{"compound": "CaTiF6", "space_group": "Fm-3m", "method": "SCAN", "calculated bandgap energy [eV]": 5.36}
{"compound": "(10-10) Pb3Se2Te surface", "space_group": "P-3m1, no. 164", "system": "11.4 Å film", "method": "HSE06", "surface energy [J/m2]": 0.34}